First-principles data

AuInS₂ in P3m1, no. 156 | DFT-PBE | lowest zone-center optical phonon frequency (negative if imaginary): 25.58 1/cm
Ba₂TiCrO₆ in P4/mmm, no. 123 | DFT-PBE | density of electronic states g(E) within roughly 0.2 eV on either side of the Fermi level: 0.326 states/eV per atom | spin polarization near the Fermi level: 99.99 % | highest spin moment of any atom: 1.904 μB